formula; symmetry; theory; gap slope with pressure [meV/GPa]; calculated gap slope with log volume [eV]; calculated least direct gap slope with log volume [eV]; hydrostatic bulk modulus [GPa]
monoclinic K4P2O6·4H2O; Cc, no. 9; r²SCAN; 157; -5.28; -5.41; 33.7
trigonal CsW3Br3Cl4; P-31c, no. 163; r2SCAN+U+rVV10; -49.5; 0.74; 0.61; 14.9